Calculated properties

1. interstitial O in amorphous In-Ga-O with an In/Ga atomic ratio of 2/1, peroxo site, q = 0 geometry: d(O–Ga) = 1.98 Å, d(O–In) = 2.26 Å, d(O′–In) = 2.22 and 2.24 Å: DFT-r2SCAN (remark: a learned potential made the glass; not checked against measurements, and a related check on crystals missed; the RPA puts such levels lower in energy; one site in one model) transition level below conduction band (0/-2) 0.59 eV
2. N_O defect in a-In-Ga-Zn-O with a cation ratio of In:Ga:Zn = 2:1:3, nearest neighbors of the original O atom: Ga (1.86 Å), Zn (1.99 Å), Zn (2.07 Å), In (2.24 Å): HSE06 (relaxed in HSE06) (remark: a learned potential made the glass; not checked against measurements, and a related check on crystals missed; one site in one model) transition level below conduction band (+1/0) 0.95 eV, transition level below conduction band (0/-1) 1.53 eV, transition level above valence band (+1/-1) 1.06 eV, transition level above valence band (+1/0) 1.35 eV, transition level above valence band (0/-1) 0.77 eV
3. F on O's site in amorphous In-Ga-Zn oxide (In:Ga:Zn = 1:2:1), at an O site originally bonded to Ga at 1.84 Å, Ga at 1.87 Å, Zn at 2.33 Å: DFT-r2SCAN (remark: a learned potential made the glass; not checked against measurements; one site in one model; in a larger cell the conduction band may take its electrons; includes a lasting rearrangement of the glass) transition level below conduction band (+1/-1) -0.89 eV
4. N on O's site in amorphous In-Ga-Zn oxide (In:Ga:Zn = 1:3:2), at an O site originally bonded to Ga at 1.86 Å, Ga at 1.89 Å, In at 2.19 Å: HSE06 (relaxed in HSE06) (remark: a learned potential made the glass; not checked against measurements, and a related check on crystals missed; one site in one model; includes a lasting rearrangement of the glass) transition level below conduction band (+1/0) 0.82 eV, transition level above valence band (+1/-1) 1.57 eV, transition level above valence band (+1/0) 2.03 eV
5. interstitial H in amorphous In-Zn oxide (In:Zn = 2:1), 168-atom sample no. 4: HISS (remark: a learned potential made the glass; not checked against measurements) transition level below conduction band (+1/-1, between each charge's most stable site, counting only the hydride at -1) -0.77 eV, transition level below conduction band (+1/-1, between each charge's most stable site) -0.61 eV
6. self-trapped holes (a peroxide at charge +2) in amorphous In-Ga-Zn oxide (In:Ga:Zn = 10:1:1), on atoms within a few Å of an O site at the top of the valence band, originally bonded to Ga at 1.90 Å, Zn at 2.07 Å, In at 2.20 Å, In at 2.27 Å: DFT-HSE06 (remark: a learned potential made the glass; not checked against measurements, and a related check on crystals missed; one site in one model) transition level below conduction band (+2/0) 0.93 eV, transition level above valence band (+2/0) 1.01 eV
7. N_O defect in a-Ga-Zn-O (Ga/Zn = 1/1), oxygen site, original nearest neighbors: Ga 1.91 Å, Zn 1.98 Å, Zn 2.00 Å, Zn 2.02 Å: HISS (remark: a learned potential made the glass; not checked against measurements, and a related check on crystals missed; a single hole may be bound too weakly; one site in one model) transition level below conduction band (+1/0) 1.04 eV, transition level below conduction band (0/-1) 1.38 eV, transition level above valence band (+1/0) 2.42 eV, transition level above valence band (0/-1) 2.08 eV
8. Cl on O's site in amorphous In-Ga oxide (In:Ga = 1:2), at an O site originally bonded to Ga at 1.82 Å, In at 2.10 Å, In at 2.21 Å: DFT-HSE06 (remark: a learned potential made the glass; not checked against measurements; one site in one model; includes a lasting rearrangement of the glass) transition level below conduction band (+1/-1) -0.55 eV
9. O interstitial in amorphous InGaZnO4 (cooling rate 3 K/ps), at a site where it rests at charge 0 as a peroxide ion, with O bonded to In at 2.19 Å, In at 2.22 Å, Zn at 2.26 Å, and O bonded to Ga at 2.10 Å, Zn at 2.11 Å: DD-PBE0 (remark: a learned potential made the glass; not checked against measurements, and a related check on crystals missed; one site in one model) transition level below conduction band (0/-2) 1.49 eV, transition level above valence band (0/-2) 2.18 eV
10. oxygen vacancy in amorphous In–Zn–O (In:Zn = 1:2), realization no. 6 of the 156-atom cell: DFT-HSE06 (remark: a learned potential made the glass; not checked against measurements; the RPA puts such levels lower in energy) transition level below conduction band (+2/0, between each charge's most stable site) -0.33 eV
11. interstitial O in amorphous Ga-Zn-O with an Ga/Zn atomic ratio of 2/1, where the defect of charge 0 is a peroxide species, each O coordinated to Ga and Zn, the first at 1.89 and 2.22 Å, the second at 1.86 and 2.05 Å, respectively: DD-PBE0 (remark: a learned potential made the glass; not checked against measurements, and a related check on crystals missed; a single hole may be bound too weakly; one site in one model) transition level below conduction band (0/-1) 1.86 eV, transition level below conduction band (-1/-2) 2.55 eV, transition level above valence band (0/-1) 2.79 eV, transition level above valence band (-1/-2) 2.11 eV
12. N_O defect in a-In-Ga-Zn-O with a cation ratio of In:Ga:Zn = 1:4:1, at an O position whose bonds measured 1.82 and 1.83 Å to Ga and 2.02 Å to Zn before the defect was introduced: HISS (remark: a learned potential made the glass; not checked against measurements, and a related check on crystals missed; one site in one model; includes a lasting rearrangement of the glass) transition level below conduction band (+1/-1) 1.33 eV, transition level above valence band (+1/-1) 2.61 eV